DFT results

Q: What does ωB97X-D3(BJ) give for gaseous Cu(OMe)2 (name: dimethoxocopper)?
A: The q_Hirshfeld(Cu) is 0.59 e, the Hirshfeld charge summed over the atoms of a single methoxo ligand is -0.29 e, the spin population (Hirshfeld) of the copper atom is 0.48 and the ρ_spin(Hirshfeld) per OMe ligand is 0.26.

Task: estimate the ωB97X-D3(BJ) result for gaseous Cu(acac)(CNMe)⁻ (doublet, anion of: (acetylacetonato)(methyl isocyanide)copper) (remark: the ion is at best metastable).
Answer: q_Hirshfeld(Cu) 0.26 e, Hirshfeld fragment charge q(acac) -0.64 e, Hirshfeld charge on the methyl isocyanide ligand -0.62 e, spin population (Hirshfeld) of the copper atom 0.16, Hirshfeld spin population on the acetylacetonato ligand 0.02 and Hirshfeld spin population on the methyl isocyanide ligand 0.83

Q: What does ωB97X-D3(BJ) give for gaseous CuCp(NH3)⁺ (doublet, cation of: ammine(cyclopentadienyl)copper)?
A: The q_Hirshfeld(Cu) is 0.51 e, the Hirshfeld charge of the cyclopentadienyl ligand is 0.21 e, the Hirshfeld charge on the NH3 ligand is 0.28 e, the spin population (Hirshfeld) of the copper atom is 0.29, the Hirshfeld α − β electron population of the cyclopentadienyl ligand is 0.70 and the Hirshfeld spin population ρ_s(NH₃) is 0.01.